Bi2In2Sr (space group Cmcm) by r²SCAN+rVV10 => ρλ along the worst axis 126 ×10⁻¹⁶ Ω m²